Computed values

r2SCAN meta-GGA run on Zr5Pb3Si (space group P63/mcm), (11-20) surface finished: work function Φ = 3.99 eV
r2SCAN meta-GGA run on RuAsSe (space group P21/c), (100) surface finished: work function Φ = 4.95 eV
r2SCAN meta-GGA run on Co3FeTb2 (space group R-3m), (10-17)-oriented surface finished: work function Φ = 3.12 eV
r2SCAN meta-GGA run on Ru6Ta7B8 (space group P6/m), (11-20)-oriented surface finished: work function Φ = 4.71 eV